Task: estimate the r2SCAN ΔSCF on r2SCAN+rVV10 geometries result for a C atom (bonded to 2 H, O and C) of intact adsorbed EtOH on fluorinated monoclinic HfO2(-111), with 18.3 F per nm² (coverage 0.76 per nm²) (remark: not checked against measurements; the surface is metastable, as it has a lower form; a bond of the surface opens).
Answer: core-level C 1s binding-energy shift (relative to C bonded to 2 H, O and C in gaseous EtOH) 0.53 eV, initial-state part of the C 1s shift (relative to C bonded to 2 H, O and C in gaseous EtOH) 1.73 eV and final-state (screening) part of the C 1s shift (relative to C bonded to 2 H, O and C in gaseous EtOH) -1.20 eV

Q: What does r2SCAN ΔSCF on r2SCAN+rVV10 geometries give for a C atom (bonded to 3 H and O) of intact adsorbed MeOH on am-Al<sub>2</sub>O<sub>3</sub> with a surface F concentration of 7.2 at./nm² (adsorbate coverage of 0.90 per nm²) (remark: not checked against measurements; one small patch, and a learned potential made the glass; the surface is metastable, as it has a lower form)?
A: The C 1s BE shift referenced to C with 3 H and one O as bonded neighbours in methanol vapour is 1.16 eV, the initial-state part of the C 1s shift (relative to C bonded to 3 H and O in gaseous MeOH) is 2.07 eV and the final-state (screening) part of the C 1s shift (relative to C bonded to 3 H and O in gaseous MeOH) is -0.91 eV.